Formula  Space group  Case  Method  Remark  E$_{form}$ [eV per atom]
Pt$_{3}$Nb  Pmmn, no. 59  -  GGA-PBEsol  -  -0.70
TiZr$_{2}$HfO$_{8}$  I4/mmm, no. 139  -  GGA-PBEsol  -  -3.32
CdGe2Br6  C2/m  -  LDA  -  -0.95
Ru2VO6  P-421m  -  LDA  doubtful: it includes the strain energy of another functional's geometry  -1.97
V$_{2}$CrCs$_{2}$O$_{8}$  Pba2, no. 32  -  PBE+U  -  -2.30
Al$_{2}$In$_{6}$P$_{3}$As$_{5}$  R3m, no. 160  -  GGA-PBEsol  -  -0.25
PdAuIn4  P4/mmm  -  GGA-PBEsol  -  -0.33
Si$_{2}$SO$_{3}$  C2, no. 5  ordered, space group C2, 38% unlike pairs  SevenNet-l3i5 (machine-learned potential)  -  -2.20